Ti2IrPdSi4 [Pm], neutral Ir vacancy, 32-atom cell, from the pure elements; DFT (PBEsol); defect formation enthalpy ΔH_f: 2.02 eV
zincblende aluminum monophosphide, neutral vacant aluminum site, P-rich case, periodic cell with 32 atoms; DFT-LDA (remark: doubtful: it includes the strain energy of another functional's geometry); defect formation enthalpy ΔH_f: 4.24 eV
Sn3SSe5 [P3m1, no. 156], neutral vacant selenium site (site 5 of 5), supercell size: 36 atoms, reference: pure elements; PBE+D3(BJ) (remark: doubtful); defect formation enthalpy ΔH_f: 1.26 eV
HfTi2Nb2N5 [C2/m, no. 12], neutral vacant nitrogen site (next to 2 Hf, 1 Nb and 3 Ti), supercell size: 30 atoms, reference: pure elements; DFT (PBE) (remark: doubtful: it includes the strain energy of another functional's geometry); defect formation enthalpy ΔH_f: 2.81 eV
Y2InCu [P4/mmm], neutral Cu-on-In antisite, 32-atom cell, from the pure elements; MACE-MPA-0 (machine-learned potential); defect formation enthalpy ΔH_f: 0.40 eV
NbWTe4 [P-6m2, no. 187], neutral niobium interstitial, supercell size: 24 atoms, reference: pure elements; DFT-LDA (remark: doubtful: it includes the strain energy of another functional's geometry); defect formation enthalpy ΔH_f: 0.66 eV
Ge3Si13 [Cm, no. 8], neutral hydrogen interstitial, Si-rich case, periodic cell with 32 atoms; DFT-LDA (remark: doubtful: it includes the strain energy of another functional's geometry); defect formation enthalpy ΔH_f: 1.11 eV
zirconium sulfocarbide MAX phase, neutral vacant sulfur site, supercell size: 32 atoms, reference: pure elements; r2SCAN meta-GGA (remark: doubtful: it includes the strain energy of another functional's geometry); defect formation enthalpy ΔH_f: 4.34 eV
B20 cobalt monosilicide [P213, no. 198], neutral boron interstitial, Si-rich case, periodic cell with 32 atoms; MACE-MPA-0 (machine-learned potential); defect formation enthalpy ΔH_f: 2.82 eV
MgCd2ZnS4 [Pm, no. 6], neutral vacant sulfur site (next to 1 Cd, 1 Mg and 2 Zn), (001) biaxial strain ε = -1.2% ({10-10} in hexagonal indices), 32-atom cell, elemental reference states; DFT (PBEsol); defect formation enthalpy ΔH_f: 3.34 eV
Sc2InGaO6 [P-3m1, no. 164], neutral vacant oxygen site (next to 3 Ga and 1 Sc), supercell size: 30 atoms, reference: pure elements; DFT (PBE); defect formation enthalpy ΔH_f: 3.43 eV
sodium bismuth disulfide [R-3m, no. 166], neutral sulfur interstitial, supercell size: 28 atoms, reference: pure elements; DFT (PBEsol); defect formation enthalpy ΔH_f: 1.32 eV
TiSiC2 [P3m1, no. 156], neutral titanium on the silicon site (site 1 of 2), supercell size: 32 atoms, reference: pure elements; SevenNet-0 (machine-learned potential); defect formation enthalpy ΔH_f: 0.35 eV
CsLiSO4 [P63], neutral O vacancy (5-fold site), 28-atom cell, from the pure elements; DFT (PBE); defect formation enthalpy ΔH_f: 3.07 eV
Ta2WMoC4 [Amm2, no. 38], neutral vacant tantalum site (site 1 of 2), supercell size: 24 atoms, reference: pure elements; DFT (PBEsol); defect formation enthalpy ΔH_f: 5.19 eV
PbSi5C6 [P3m1, no. 156], neutral vacant carbon site (site 3 of 6), supercell size: 36 atoms, reference: pure elements; DFT (PBE); defect formation enthalpy ΔH_f: 2.55 eV
HfTaNb4N6 [Pm, no. 6], neutral tantalum on the niobium site (site 1 of 4), supercell size: 24 atoms, reference: pure elements; PET-MAD-S 1.6 (machine-learned potential); defect formation enthalpy ΔH_f: 0.08 eV
LiPt [P-6m2], neutral Li vacancy, 36-atom cell, Pt-rich; DFT (PBE); defect formation enthalpy ΔH_f: -0.18 eV
ScGaO3 [Cm, no. 8], neutral copper interstitial, supercell size: 30 atoms, reference: pure elements; DFT (PBE); defect formation enthalpy ΔH_f: 3.27 eV
NaAlTe2 [Amm2, no. 38], neutral aluminum on the sodium site, supercell size: 36 atoms, reference: pure elements; PBE+D3(BJ); defect formation enthalpy ΔH_f: 0.44 eV
vacancy-ordered double perovskite Cs2SnCl6 [Fm-3m], neutral Sn interstitial, 36-atom cell, from the pure elements; DFT (PBE) (remark: doubtful); defect formation enthalpy ΔH_f: 0.74 eV
K2PdC2 [P-3m1, no. 164], neutral vacant carbon site, supercell size: 30 atoms, reference: pure elements; DFT (PBEsol) (remark: doubtful: it includes the strain energy of another functional's geometry); defect formation enthalpy ΔH_f: 3.72 eV
InAl5As6 [P3m1, no. 156], neutral vacant aluminum site (site 3 of 5), supercell size: 48 atoms, reference: pure elements; SevenNet-0+D3(BJ) (machine-learned potential); defect formation enthalpy ΔH_f: 2.51 eV
Ti [Fm-3m], neutral H interstitial, 27-atom cell, from the pure elements; DFT-LDA (remark: doubtful: it includes the strain energy of another functional's geometry); defect formation enthalpy ΔH_f: -1.03 eV